Computed values

| compound | case | functional | remark | defect level (0/-1) above E_V of a-HfO₂ [eV] |
|---|---|---|---|---|
| interstitial O atom in the vicinity of the a-HfO₂/a-Al₂O₃ interface | in Al₂O₃ (amorphous), d = 0.3 Å from interface 2, bonded neighbours 2 Al + 1 Hf and 2 Al + 1 Hf in charge states 0 and -2, respectively | HISS | one site in one model; a metastable level in HSE06; the same calculation in HSE06 missed its lab check | 3.20 |